First-principles data

crystal, system, method, remark, thermochemical threshold at 0 K [eV]
"ionizing electron–Zn(NiPr2) collision yielding neutral Zn, a rearranged NiPr2 cation and 2 free electrons in the gas phase", -, B2GP-PLYP-D3(BJ)//ωB97X-D3(BJ), not checked against measurements, 5.61
H2CS⁺ formation from gas-phase CH2SH (e⁻ + CH2SH → H2CS⁺ + H + 2e⁻), parent molecule: sulfanylmethyl radical, PBE0-D3(BJ)//ωB97X-D3(BJ), not checked against measurements, 11.20